{"formula": "gaseous Sb4", "case": "name: tetraantimony", "xc": "ωB97X-D3(BJ)", "Sb–Sb bond distance [Å]": 2.733}